Calculated properties

Task: estimate the LAK on r2SCAN geometries result for an In atom (bonded to 6 O; 3.92 Å from the defect) at an O vacancy holding two H (charge 0; as two H on metals; the missing O was bonded to 1 In and 2 Ga; nearest metals Ga at 2.0 Å, Ga at 2.1 Å, In at 2.4 Å, In at 2.9 Å and Ga at 3.6 Å) in amorphous In-Ga oxide (In:Ga = 2:1) (remark: such values missed their lab check, which had only other elements; a learned potential made the glass; the sign means little, as η is near 1).
Answer: C_Q (e²qQ/h) of ¹¹⁵In -130 MHz